Benchmark for KCu4TeS2 (P4/mmm)

Band gap
- calculated, r2SCAN meta-GGA: 0.00 eV
- lab: 0 eV (KCu4S3 type, metallic, no gap)